Calculated properties

Formula & Theory & Interface separation energy [J/m²] & Minimum atom–atom distance between film and substrate [Å] & Contact potential difference (CPD) [eV] \\
\hline
P63/mmc TaS2(0001) on I4/mmm NbPd3(001) & r2SCAN+rVV10 & 2.50 & 2.37 & 1.26 \\